Calculated properties

When rhombohedral intermetallic LaMgAu4Zn2 (R-3m, #166) is calculated with DFT-r2SCAN, the volume is 19.5 Å³ per atom.

When Y$_{5}$SnTe$_{4}$ (I4/m, no. 87) is calculated with r²SCAN+rVV10, the volume is 29.2 Å³ per atom.

We ran DFT-r2SCAN on KLi2CuF8 (P-1) and found that its volume is 12.2 Å³ per atom.

We ran DFT-r2SCAN on SrGa (Pnma, no. 62) and found that its volume is 31.3 Å³ per atom.